Simulation summary

We ran HSE06 on the Zn–N complex (Zn_Sn–N_O) in rutile SnO2 (charge 0, spin 1/2, about C1 symmetry, nucleus: Sn with 5 O at 2.02 to 2.11 Å and 1 N at 2.16 Å, 2.16 Å from the atom with the most spin) (remark: the isotropic part lacks core polarization) and found that its a_iso(¹¹⁹Sn) is 303 MHz and its A_dip(¹¹⁹Sn) (A∥ = A_iso + 2A_dip) is 9.37 MHz.